Simulation summary

| compound | symmetry | functional | R at λ = 450 nm [%] | R at λ = 550 nm [%] | R at λ = 633 nm [%] | R at λ = 650 nm [%] |
|---|---|---|---|---|---|---|
| Ru6NbTa5 | Immm | r²SCAN | 59 | 56 | 56 | 57 |
| Al2Ga6Zn | P-6m2 | r²SCAN | 95 | 94 | 95 | 95 |
| Ir3Ni | C2/m | r²SCAN | 71 | 75 | 76 | 76 |
| Co4UB | P6/mmm | r²SCAN | 59 | 59 | 61 | 60 |
| β1-InMg3 | - | r²SCAN | 85 | 84 | 82 | 81 |
| Sn6MgLa | P4/mmm | r²SCAN | 69 | 72 | 73 | 73 |
| Al2Mn2YC | P4/mmm | r²SCAN | 45 | 48 | 55 | 56 |
| Au3Cu2Pd4 | C2/m | r²SCAN | 55 | 60 | 64 | 65 |
| InTi4AsN2 | P-6m2 | r²SCAN | 52 | 51 | 54 | 54 |
| SrPdGe2Si | I4mm | r²SCAN | 48 | 47 | 49 | 50 |
| InLaCa | P3m1 | r²SCAN | 47 | 54 | 56 | 56 |
| MnScB4 | P6/mmm | r²SCAN | 44 | 48 | 49 | 49 |
| Bi2Cd | I4122 | r2SCAN+rVV10 | 67 | 65 | 63 | 62 |
| CoMnB | Fmmm | r²SCAN | 54 | 51 | 53 | 53 |
| Ga2Zn4Sc | Cmmm | r²SCAN | 62 | 62 | 59 | 60 |
| Sn3Ni4La2Sb | P-4m2 | r²SCAN | 38 | 45 | 49 | 49 |
| Ni2MgLa2 | Cmmm | r²SCAN | 54 | 57 | 57 | 59 |
| AlPt2 | Pnma | r²SCAN | 53 | 57 | 60 | 60 |
| Nb3Ti3Si4 | Amm2 | r²SCAN | 47 | 48 | 52 | 53 |
| Ir3ScSi7 | R-3c | r²SCAN | 47 | 47 | 45 | 46 |
| HfZn2Al | P4/mmm | r²SCAN | 51 | 48 | 47 | 46 |
| AgNiZr | P4/nmm | r²SCAN | 53 | 52 | 50 | 50 |
| PdCo2 | I4/mmm | r²SCAN | 63 | 73 | 75 | 75 |
| PrNi5 | P6/mmm | r²SCAN | 59 | 63 | 64 | 64 |